Calculated properties

CaMgCu4O6 in Pmm2 | PBEsol | formation energy -1.37 eV per atom
Ga4P3N in Pm-3m | HSE06 (remark: doubtful: it includes the strain energy of another functional's geometry) | formation energy 0.27 eV per atom
PbAu2SiS4 in I222 | AM05 (remark: doubtful: it includes the strain energy of another functional's geometry) | formation energy -0.32 eV per atom
LaAu<sub>2</sub>CdGa<sub>2</sub> in P-3m1, no. 164 | r²SCAN | formation energy -0.60 eV per atom